- C₁₄H₁₈BrNO₃ (#2): r²SCAN+rVV10 distance to the next valence band 0.06 eV
- TlInSiF₆ (#156): r2SCAN distance to the next valence band 1.34 eV
- RaGeF₆ (#148): r2SCAN distance to the next valence band 0.12 eV
- C15H11NO (P-1): r²SCAN+rVV10 distance to the next valence band 0.01 eV
- Li₃Dy₂HoSe₆ (#12): r2SCAN distance to the next valence band 0.01 eV
- C₁₀H₁₅NO₂S (#4): r²SCAN+rVV10 distance to the next valence band 0.00 eV
- cesium tetrafluoroarsenate(III) (CsAsF₄) (#4): r2SCAN distance to the next valence band 0.00 eV
- CsLa(SeO₃)₂ (#15): r2SCAN distance to the next valence band 0.00 eV
- KSr₂GaO₄ (#63): r2SCAN distance to the next valence band 0.00 eV
- K₂NaGa₃F₁₂ (#166): r2SCAN distance to the next valence band 0.00 eV
- C6H8ClCuN2 (C2/c): r²SCAN+rVV10 distance to the next valence band 0.00 eV
- C₄H₄O₂N₂ (#2): r²SCAN+rVV10 distance to the next valence band 0.15 eV
- RbScSe₄ (#125): r²SCAN+rVV10 distance to the next valence band 0.87 eV
- SbF3 (P4/nmm): r²SCAN+rVV10 distance to the next valence band 2.72 eV
- TlHfSe2F (P21/m): r²SCAN+rVV10 distance to the next valence band 0.07 eV
- C10H18O7 (P21): r²SCAN+rVV10 distance to the next valence band 0.00 eV